r2SCAN+rVV10 gives P4/mmm FePt(100) on C2/m Y2Si2O7(110) (remark: this method failed a lab check: work of separation) an ideal work of separation (W_sep) of 1.05 J m⁻².
r2SCAN+rVV10 predicts that the Sc (0001)/W2C (111) (ζ-Fe2N structure) interface (remark: this method failed its lab check) has a separation work of 3.94 J m⁻², an adhesion energy W_ad (capped at twice the metal's surface energy) of 3.00 J m⁻² and a wetting angle θ of 0 degrees.
r2SCAN+rVV10 gives the Pd (111)/CdF2 (110) (fluorite structure) interface (remark: this method failed a lab check: a work of adhesion's change between two substrates) a separation work of 1.06 J m⁻², an adhesion energy W_ad (capped at twice the metal's surface energy) of 1.06 J m⁻² and a wetting angle θ of 116 degrees.
r2SCAN+rVV10 predicts that the Bi (0001)/SiO2 (0001) (quartz structure) interface (remark: this method failed a lab check: a work of adhesion's change between two substrates) has a separation work of 0.20 J m⁻² and an adhesion energy W_ad (capped at twice the metal's surface energy) of 0.20 J m⁻².
r2SCAN+rVV10 gives ScNbO4 (010)/CuInSe2 (101) an ideal work of separation (W_sep) of 0.51 J m⁻², a minimum atom–atom distance between film and substrate of 1.96 angstrom and an interface dipole (ID) of -0.48 eV.
r2SCAN+rVV10 gives the Sb (0001)/W2C (111) (ζ-Fe2N structure) interface a separation work of 1.88 J m⁻², a wetting angle θ of 0 degrees and an equilibrium interfacial distance d_0 of 1.54 angstrom.
r2SCAN+rVV10 gives F-43m ScNiBi(110) on Fm-3m MgO(100) an ideal work of separation (W_sep) of 0.67 J m⁻², a minimum atom–atom distance between film and substrate of 2.29 angstrom and an interface dipole (ID) of 1.76 eV.
r2SCAN+rVV10 gives YPt3 (100)/Ca2Sn (001) (remark: this method failed a lab check: work of separation) an ideal work of separation (W_sep) of 3.10 J m⁻².
r2SCAN+rVV10 gives the Ru (0001)/LiF (110) (rock salt structure) interface (remark: this method failed a lab check: a work of adhesion's change between two substrates) a separation work of 0.61 J m⁻², an adhesion energy W_ad (capped at twice the metal's surface energy) of 0.61 J m⁻² and a wetting angle θ of 144 degrees.
r2SCAN+rVV10 predicts that the K (110)/Ti-terminated Ti3AlC2 (0001) (312 MAX structure) interface has a separation work of 1.05 J m⁻², an adhesion energy W_ad (capped at twice the metal's surface energy) of 0.26 J m⁻², a wetting angle θ of 0 degrees and an equilibrium interfacial distance d_0 of 3.37 angstrom.
r2SCAN+rVV10 gives YNi2 (100)/CaS (100) (remark: this method failed a lab check: work of separation) an ideal work of separation (W_sep) of 1.10 J m⁻².
r2SCAN+rVV10 gives Zr2InN (0001)/CaNb2O4 (010) (remark: this method failed a lab check: work of separation) an ideal work of separation (W_sep) of 1.10 J m⁻².
r2SCAN+rVV10 gives Ti3Al (20-21)/Cu2ZnSiTe4 (103) (remark: this method failed a lab check: work of separation) an ideal work of separation (W_sep) of 2.39 J m⁻².
r2SCAN+rVV10 predicts that CaF2 (110)/ZnTe (110) has an ideal work of separation (W_sep) of 0.28 J m⁻², a minimum atom–atom distance between film and substrate of 1.98 angstrom and an interface dipole (ID) of -1.01 eV.
r2SCAN+rVV10 gives P21 Te2O5(001) on P2/c NiWO4(120) an ideal work of separation (W_sep) of 0.88 J m⁻², a minimum atom–atom distance between film and substrate of 1.96 angstrom and an interface dipole (ID) of -0.38 eV.
r2SCAN+rVV10 gives ZrSe3 (001)/Ge2Sb2Te5 (0001) an ideal work of separation (W_sep) of 0.32 J m⁻², a minimum atom–atom distance between film and substrate of 3.78 angstrom and an interface dipole (ID) of 0.30 eV.
r2SCAN+rVV10 gives IrSi (010)/SiC (111)B (F-43m) (remark: this method failed a lab check: work of separation) an ideal work of separation (W_sep) of 4.51 J m⁻².
r2SCAN+rVV10 predicts that the Cd (0001)/Ta2C (01−11) (anti-CdI2 structure) interface has a separation work of 1.92 J m⁻², an adhesion energy W_ad (capped at twice the metal's surface energy) of 0.92 J m⁻², a wetting angle θ of 0 degrees and an equilibrium interfacial distance d_0 of 2.46 angstrom.
r2SCAN+rVV10 predicts that P42/mnm MgF2(101) on P21/c La2Si2O7(001) has an ideal work of separation (W_sep) of 1.17 J m⁻², a minimum atom–atom distance between film and substrate of 1.99 angstrom and an interface dipole (ID) of 0.98 eV.
r2SCAN+rVV10 gives Ce2N2Se (01-11)/KDyS2 (10-11) an ideal work of separation (W_sep) of 0.76 J m⁻², a minimum atom–atom distance between film and substrate of 2.41 angstrom and an interface dipole (ID) of 0.44 eV.
r2SCAN+rVV10 gives P-1 Fe3Al2Si3(001) on Cmce LaOS(111) an ideal work of separation (W_sep) of 1.93 J m⁻², a minimum atom–atom distance between film and substrate of 1.74 angstrom and an interface dipole (ID) of 1.08 eV.
r2SCAN+rVV10 gives K3P (10-10)/CaF2 (111) an ideal work of separation (W_sep) of 0.16 J m⁻², a minimum atom–atom distance between film and substrate of 2.53 angstrom and an interface dipole (ID) of -0.19 eV.
r2SCAN+rVV10 gives Pm-3m Ti3AlN(100) on Pnma Pt2Ge3(100) an ideal work of separation (W_sep) of 3.64 J m⁻², a minimum atom–atom distance between film and substrate of 2.40 angstrom and a contact potential difference Φ(Ti3AlN) − Φ(Pt2Ge3) of -0.80 eV.
r2SCAN+rVV10 predicts that bilayer CrSbS4 (remark: this method failed a lab check: work of separation) has a work of adhesion (W_ad) of 0.271 J m⁻².